{"formula": "AlN", "case": "complex formed by boron substituting for aluminum and silicon substituting for aluminum, q = -1, point group C1", "xc": "RPBE at r2SCAN's lattice", "minimum Si-N bond distance at the defect site [Å]": 1.694, "interatomic distance d_B–N from the defect B, averaged over 3 adjacent N atoms [Å]": 1.655}